First-principles data

## Ge4SnSe3Te2 in R3m
PET-OMAD-S (machine-learned potential) results
polycrystalline shear modulus in the Voigt-Reuss-Hill approximation: 23.16 GPa
modulus of elasticity (Hill average): 58.69 GPa
elastic constant C$_{11}$: 89.26 GPa
elastic constant C$_{12}$: 25.59 GPa
elastic constant C$_{13}$: 30.47 GPa
elastic constant C$_{33}$: 44.88 GPa

## CsYSnCl$_{6}$ in P312, no. 149, -2.25% (0001) biaxial strain, out-of-plane dimension fixed
PBEsol results
mean electronic dielectric constant ε$_{∞}$: 3.017
long-wavelength index of refraction (isotropic average): 1.737
n$_{e}$ − n$_{o}$: -0.160

## ordered HgS$_{0.2}$Se$_{0.8}$ in R3m, no. 160
PET-OMat-S (machine-learned potential) results
elastic constant C$_{44}$: 13.05 GPa
ν$_{VRH}$: 0.341
v$_{L}$ (polycrystal): 2.888 km s⁻¹
v$_{t}$ (polycrystal): 1.420 km s⁻¹
Debye characteristic temperature from elastic data: 152.8 K

## InSbS3 in C2/m, +1% biaxial strain in the (100) plane, other dimensions held
rVV10 results
remark: without LO-TO splitting
highest phonon wavenumber at q = 0 (without LO–TO splitting): 291 cm^-1

## Ba$_{4}$In$_{5}$GaSi$_{2}$ in Imm2, no. 44
PBEsol results
formation energy: -0.41 eV atom⁻¹

## Ca2Pd2Li in Immm
PBEsol results
density of electronic states g(E) within roughly 0.2 eV on either side of the Fermi level: 0.383 states/eV per atom
polycrystalline shear modulus in the Voigt-Reuss-Hill approximation: 24.65 GPa
modulus of elasticity (Hill average): 64.32 GPa
direction-averaged Drude plasma frequency: 4.917 eV
mean ρ$_{0}$ × λ over crystal directions: 14.94 10⁻¹⁶ Ω m²
ν$_{VRH}$: 0.304

## Nb$_{5}$V in Cmmm, no. 65
MACE-MPA-0 (machine-learned potential) results
lowest q = 0 optical phonon frequency ν$_{opt}$ (minus sign if imaginary): 115.9 cm^-1

## In$_{4}$Ga$_{3}$AlP$_{8}$ in P$\bar{4}$m2, no. 115
PET-OMat-S (machine-learned potential) results
K$_{0}$: 68 GPa

## Cu$_{4}$SiGeTe$_{6}$ in Cm, no. 8
r2SCAN results
remark: without LO-TO splitting
highest phonon wavenumber at q = 0 (without LO–TO splitting): 344 cm^-1

## K$_{3}$LuBi$_{2}$O$_{8}$ in P$\bar{3}$m1, no. 164
r2SCAN+D3(BJ)-ATM results
harmonic average of the effective mass of holes over crystal directions: 0.916 m_e

## AuBO$_{2}$ in Fmmm, no. 69
PBEsol results
remark: doubtful
mean electronic dielectric constant ε$_{∞}$: 4.911
long-wavelength index of refraction (isotropic average): 2.216

## ordered ZnSe$_{0.5}$Te$_{0.5}$ in P$\bar{4}$m2, no. 115, ε_[001] = +1%, uniaxial
PBEsol results
strain energy per atom: 0.227 meV/atom
uniaxial stress σ (positive in tension): 0.455 GPa